{"formula": "NbGaO₄", "sg": "I4̄", "case": "Hf incorporated on the Nb sublattice (Hf_{Nb}), 1 in 4", "xc": "DFT (LDA)", "net spin magnetic moment per cell [Bohr magnetons]": 1, "max. atomic spin moment m_s [Bohr magnetons]": 0.118}
{"formula": "TiSi4C5", "sg": "Cm", "case": "P substituting for C (site 3 of 5), 6.67% P", "xc": "TASK", "remark": "doubtful: the moment doesn't fit the electron count, so bands are partly filled on this k-mesh", "net spin magnetic moment per cell [Bohr magnetons]": 0.556, "max. atomic spin moment m_s [Bohr magnetons]": 0.108}
{"formula": "21R-SiC", "case": "Na incorporated on the Si sublattice (Na_{Si}) (site 6 of 7), 14.3% Na", "xc": "DFT (LDA)", "remark": "doubtful: the cells may differ in a second way, such as a distortion that only some of them made, so their differences needn't come from the stated change", "net spin magnetic moment per cell [Bohr magnetons]": 0.277, "max. atomic spin moment m_s [Bohr magnetons]": 0.206}
{"formula": "In₂Ba₃P₄", "sg": "C2/c", "case": "Si incorporated on the P sublattice (Si_{P}) (site 1 of 2), 1 in 16", "xc": "DFT (r2SCAN)", "net spin magnetic moment per cell [Bohr magnetons]": 1, "max. atomic spin moment m_s [Bohr magnetons]": 0.347}
{"formula": "brownmillerite Sr2In2O5", "sg": "Ima2", "case": "Hg substituting for In (6-fold site), 1 in 8", "xc": "r2SCAN+rVV10", "net spin magnetic moment per cell [Bohr magnetons]": 1, "max. atomic spin moment m_s [Bohr magnetons]": 0.235}
{"formula": "wakefieldite (VYO₄)", "case": "Zn incorporated on the vanadium sublattice (Zn_{V}), 1 in 8", "xc": "DFT (r2SCAN)", "net spin magnetic moment per cell [Bohr magnetons]": 3, "max. atomic spin moment m_s [Bohr magnetons]": 0.585}
{"formula": "In3Ga5P7As", "sg": "Pmm2", "case": "neutral In-on-P antisite (site 1 of 7), 32-atom cell", "xc": "B3PW91", "remark": "doubtful", "net spin magnetic moment per cell [Bohr magnetons]": 0.000}
{"formula": "Zn₂HgMg₃Te₆", "sg": "P3m1", "case": "neutral vacancy on the Zn sublattice (V_{Zn}) (site 2 of 2), 36-atom cell", "xc": "DFT (PBEsol)", "remark": "doubtful: the moment doesn't fit the electron count, so bands are partly filled on this k-mesh", "net spin magnetic moment per cell [Bohr magnetons]": 1.224, "max. atomic spin moment m_s [Bohr magnetons]": 0.155}
{"formula": "CdZnO2", "sg": "I-42d", "case": "neutral Cd vacancy, 32-atom cell", "xc": "r2SCAN+D3(BJ)-ATM", "net spin magnetic moment per cell [Bohr magnetons]": 1.991, "max. atomic spin moment m_s [Bohr magnetons]": 0.381}
{"formula": "ceria (CeO2)", "sg": "Fm-3m", "case": "K substituting for Ce, 1 in 8", "xc": "DFT (PBEsol)", "net spin magnetic moment per cell [Bohr magnetons]": 3, "max. atomic spin moment m_s [Bohr magnetons]": 0.209}
{"formula": "HfAg₂Cs₂Se₄", "sg": "C222", "case": "neutral vacancy on the Hf sublattice (V_{Hf}), 36-atom cell", "xc": "r2SCAN-L", "net spin magnetic moment per cell [Bohr magnetons]": 2, "max. atomic spin moment m_s [Bohr magnetons]": 0.224}
{"formula": "CdCN2", "sg": "R-3m", "case": "Mn substituting for Cd, 12.5% Mn", "xc": "DFT (PBEsol)", "net spin magnetic moment per cell [Bohr magnetons]": 5, "max. atomic spin moment m_s [Bohr magnetons]": 4.252}
{"formula": "SO₃", "sg": "P2₁/c", "case": "Si incorporated on the S sublattice (Si_{S}), 1 in 8", "xc": "r2SCAN-L", "net spin magnetic moment per cell [Bohr magnetons]": 2, "max. atomic spin moment m_s [Bohr magnetons]": 0.749}
{"formula": "Tl₂ScCsCl₆", "sg": "R3", "case": "neutral vacancy on the Cl sublattice (V_{Cl}) (site 2 of 2), 30-atom cell", "xc": "DFT (PBEsol)", "net spin magnetic moment per cell [Bohr magnetons]": 1, "max. atomic spin moment m_s [Bohr magnetons]": 0.226}
{"formula": "AuCuF₅", "sg": "C2/c", "case": "neutral vacancy on the F sublattice (V_{F}) (next to 1 Au), 28-atom cell", "xc": "rVV10", "net spin magnetic moment per cell [Bohr magnetons]": 3, "max. atomic spin moment m_s [Bohr magnetons]": 0.691}
{"formula": "PbO", "sg": "P4/nmm", "case": "Re substituting for Pb, 1 in 16", "xc": "rVV10", "remark": "doubtful", "net spin magnetic moment per cell [Bohr magnetons]": 2.852, "max. atomic spin moment m_s [Bohr magnetons]": 1.065}
{"formula": "RhTlFr₂F₆", "sg": "Fm3̄m", "case": "Pb incorporated on the Tl sublattice (Pb_{Tl}), 1 in 4", "xc": "vdW-DF2", "net spin magnetic moment per cell [Bohr magnetons]": 0.999, "max. atomic spin moment m_s [Bohr magnetons]": 0.256}
{"formula": "ordered Cs₀.₅K₀.₅MgSb", "sg": "P4mm", "case": "neutral Cu interstitial (Cuᵢ), 24-atom cell", "xc": "MS2", "net spin magnetic moment per cell [Bohr magnetons]": 0.926, "max. atomic spin moment m_s [Bohr magnetons]": 0.119}
{"formula": "elpasolite-type FeLiK₂F₆", "case": "neutral vacancy on the Li sublattice (V_{Li}), 40-atom cell", "xc": "r2SCAN+rVV10", "net spin magnetic moment per cell [Bohr magnetons]": 19, "max. atomic spin moment m_s [Bohr magnetons]": 4.160}
{"formula": "Ni₅Rh₂Cr", "sg": "Pbam", "case": "neutral vacancy on the Ni sublattice (V_{Ni}) (site 1 of 3), 32-atom cell", "xc": "DFT (PBEsol)", "remark": "doubtful: the cells may be in different spin or electronic states, so their differences needn't come from the stated change", "net spin magnetic moment per cell [Bohr magnetons]": 2.579}
{"formula": "NbInO₄", "sg": "P2/c", "case": "Cu incorporated on the In sublattice (Cu_{In}), 25% Cu", "xc": "LDA+U", "net spin magnetic moment per cell [Bohr magnetons]": 1.999, "max. atomic spin moment m_s [Bohr magnetons]": 0.880}
{"formula": "K2PbCr2O8", "sg": "R-3m", "case": "neutral Pb interstitial, 26-atom cell", "xc": "DFT (PBEsol)", "net spin magnetic moment per cell [Bohr magnetons]": 2, "max. atomic spin moment m_s [Bohr magnetons]": 0.640}
{"formula": "ZnCaRb₂F₆", "sg": "Fm3̄m", "case": "O incorporated on the F sublattice (O_{F}), 1 in 24", "xc": "DFT (r2SCAN)", "net spin magnetic moment per cell [Bohr magnetons]": 1, "max. atomic spin moment m_s [Bohr magnetons]": 0.838}
{"formula": "AuGaSe2", "sg": "P42/m", "case": "P substituting for Se, 1 in 16", "xc": "DFT (PBEsol)", "remark": "doubtful: it relaxed to a cell whose proportions differ from the given one's by over 8%", "net spin magnetic moment per cell [Bohr magnetons]": 1, "max. atomic spin moment m_s [Bohr magnetons]": 0.300}
{"formula": "In₇NP₆", "sg": "Imm2", "case": "neutral vacancy on the In sublattice (V_{In}) (site 3 of 4), 28-atom cell", "xc": "r2SCAN+D3(BJ)", "remark": "doubtful: the moment doesn't fit the electron count, so bands are partly filled on this k-mesh", "net spin magnetic moment per cell [Bohr magnetons]": 1.667, "max. atomic spin moment m_s [Bohr magnetons]": 0.803}
{"formula": "ordered K₁.₅Na₀.₅ZnSn", "sg": "Pm", "case": "neutral vacancy on the K sublattice (V_{K}) (site 2 of 3), 32-atom cell", "xc": "DFT (r2SCAN)", "remark": "doubtful: the moment doesn't fit the electron count, so bands are partly filled on this k-mesh", "net spin magnetic moment per cell [Bohr magnetons]": 0.750, "max. atomic spin moment m_s [Bohr magnetons]": 0.099}
{"formula": "TlMo2O2Cl7", "sg": "P-1", "case": "neutral O vacancy (site 1 of 2), 24-atom cell", "xc": "WC", "net spin magnetic moment per cell [Bohr magnetons]": 5.996, "max. atomic spin moment m_s [Bohr magnetons]": 2.437}
{"formula": "ordered Ga₀.₂₅Al₀.₇₅N", "sg": "I4̄2m", "case": "neutral vacancy on the Al sublattice (V_{Al}) (site 1 of 2), 40-atom cell", "xc": "DFT (r2SCAN)", "net spin magnetic moment per cell [Bohr magnetons]": 3, "max. atomic spin moment m_s [Bohr magnetons]": 0.532}
{"formula": "Mg3BN3", "sg": "P4/mmm", "case": "Re substituting for Mg (4-fold site), 1 in 24", "xc": "PBEsol+SOC", "remark": "doubtful: the moment doesn't fit the electron count, so bands are partly filled on this k-mesh", "net spin magnetic moment per cell [Bohr magnetons]": 1.157, "max. atomic spin moment m_s [Bohr magnetons]": 0.753, "largest absolute orbital contribution to an atom's magnetic moment [Bohr magnetons]": 0.280}
{"formula": "ordered Sc₀.₄In₀.₂Al₀.₄N", "sg": "I4mm", "case": "Zr incorporated on the Sc sublattice (Zr_{Sc}) (site 2 of 2), 1 in 10", "xc": "DFT (LDA)", "remark": "doubtful", "net spin magnetic moment per cell [Bohr magnetons]": 0.333, "max. atomic spin moment m_s [Bohr magnetons]": 0.055}
{"formula": "SnMgP₂O₈", "sg": "C2/m", "case": "Bi incorporated on the Sn sublattice (Bi_{Sn}), 1 in 4", "xc": "DFT (r2SCAN)", "net spin magnetic moment per cell [Bohr magnetons]": 1, "max. atomic spin moment m_s [Bohr magnetons]": 0.146}
{"formula": "beta-GaS", "sg": "P6₃/mmc", "case": "Mo incorporated on the S sublattice (Mo_{S}), 1 in 16", "xc": "PBE0", "net spin magnetic moment per cell [Bohr magnetons]": 4, "max. atomic spin moment m_s [Bohr magnetons]": 3.225}